Computed values

When a bilayer of GaSe-type Ga2SeTe (Te-Ga-Ga-Se from the bottom) on SnSe2 in AbC CaaC stacking (anion positions in capital letters, lowest plane first, strained to remove the lattice mismatch) is calculated with HSE06-D3(BJ) on r²SCAN+rVV10 geometries (remark: not checked against measurements; sensitive to the layer spacing, which this method didn't relax), the energy relative to AbC AbbA stacking is 146.76 meV per unit cell.